DFT results

We ran r²SCAN+rVV10 on one Ca atom on freestanding single-layer h-BN with an isolated N monovacancy (remark: not checked against measurements) and found that its activation energy for passing through the sheet from above, starting from the landing site is 3.52 eV and its permeation barrier through the sheet from the lower side, relative to the adsorption site where the atom lands is 3.52 eV. We ran r²SCAN+rVV10 on single Mo adatom on a free-standing pristine 1T-PtSe2 monolayer (remark: not checked against measurements; a trap on the path costs more to leave) and found that its energy barrier for passing through the monolayer from the landing site is 0.06 eV. When one W atom on defect-free freestanding single-layer InSe is calculated with RPBE on r²SCAN+rVV10 geometries (remark: not checked against measurements; a trap on the path costs more to leave), the energy barrier for passing through the monolayer from the landing site is 0.26 eV. We ran HSE06+rVV10 on r²SCAN+rVV10 geometries on single Mg atom on freestanding monolayer 1H-WSe2 with an O_Se substitutional defect in the upper face (remark: not checked against measurements) and found that its activation energy for passing through the sheet from above, starting from the landing site is 4.63 eV and its permeation barrier through the sheet from the lower side, relative to the adsorption site where the atom lands is 4.05 eV. When isolated In atom on substrate-free 1T-TiS2 single layer with a cross-layer S vacancy pair on nearest-neighbour top and bottom sites is calculated with r²SCAN+rVV10 (remark: not checked against measurements; the empty opening is metastable; assumes that the spin changes freely), the energy barrier for passing through the monolayer from the landing site is 1.82 eV. When one Sb atom on free-standing graphene with a divacancy whose 4 rim atoms are alternately substituted by N and O is calculated with HSE06+rVV10 on r²SCAN+rVV10 geometries (remark: not checked against measurements), the energy barrier for passing through the monolayer from the landing site is 2.47 eV. We ran rev-vdW-DF2 on r²SCAN+rVV10 geometries on Cr adatom on pristine freestanding monolayer h-BN (remark: not checked against measurements; assumes that the spin changes freely) and found that its energy barrier for passing through the monolayer from the landing site is 5.63 eV. We ran RPBE on r²SCAN+rVV10 geometries on single Zr adatom on a free-standing pristine 1H-MoTe2 monolayer (remark: not checked against measurements; the top is a crossing of two electronic states; a trap on the path costs more to leave; assumes that the spin changes freely) and found that its energy barrier for passing through the monolayer from the landing site is 0.47 eV. We ran rev-vdW-DF2 on r²SCAN+rVV10 geometries on a lone Pt atom on unsupported monolayer 1H-MoS2 with one S vacancy on the upper face, under 6% in-plane biaxial tension (remark: not checked against measurements) and found that its activation energy for passing through the sheet from above, starting from the landing site is 2.33 eV and its permeation barrier through the sheet from the lower side, relative to the adsorption site where the atom lands is 0.39 eV. We ran r²SCAN+rVV10 on single Na atom on freestanding monolayer 1H-MoS2 with a V_Mo defect (remark: not checked against measurements; leaving the opening costs more) and found that its energy barrier for passing through the monolayer from the landing site is 1.03 eV. We ran rev-vdW-DF2 on r²SCAN+rVV10 geometries on Ti adatom on free-standing single-layer 1T-PtSe2 with a V_Pt monovacancy (remark: not checked against measurements; may not be converged; the atom pulls one of the sheet's from its place; from below, a trap on the path costs more to leave) and found that its activation energy for passing through the sheet from above, starting from the landing site is 4.72 eV and its permeation barrier through the sheet from the lower side, relative to the adsorption site where the atom lands is 0.25 eV. We ran RPBE on r²SCAN+rVV10 geometries on one Mo atom on free-standing monolayer h-BN with a single N vacancy (remark: not checked against measurements; assumes that the spin changes freely) and found that its activation energy for passing through the sheet from above, starting from the landing site is 3.16 eV and its permeation barrier through the sheet from the lower side, relative to the adsorption site where the atom lands is 3.17 eV.